Crystal & Space group & Case & Theory & Remark & DOS within ~0.2 eV of E$_{F}$ [states/eV per atom] \\
\hline
MgAgSn & I4/mmm & - & LDA & doubtful & 0.369 \\
Mg$_{3}$Hf$_{2}$ & R$\bar{3}$m & - & r2SCAN+SOC & - & 0.472 \\
Ag5Al2 & R-3m & (0001) surface, 15.8 Å film & r²SCAN & - & 0.267 \\
TaSiTe & P4/nmm & sheet, number of layers: 1 & r2SCAN+D3(BJ) & - & 0.403 \\